First-principles data

Within r2SCAN ΔSCF, the (Vac_Be + Hᵢ) complex in wurtzite beryllium oxide (space group P6₃mc) (charge -1, atom: Be with 4 O at 1.57 to 1.69 Å, 2.6 Å from the defect) (remark: such values missed their lab check, which had only other elements) is found to have a core-level Be 1s binding-energy shift (relative to the perfect crystal) of -1.00 eV, an initial-state part of the Be 1s shift (relative to the perfect crystal) of -1.00 eV and a final-state (screening) part of the Be 1s shift (relative to the perfect crystal) of 0.00 eV.